Within DFT-PBEsol, LaHgAsO (P4/nmm) (remark: doubtful: the gap is so narrow that the bands may be crossed or inverted) is found to have a calculated energy gap of 0.13 eV. Within HSEsol, ordered HfTe0.5Se1.5 (Cm) is found to have a calculated energy gap of 0.43 eV.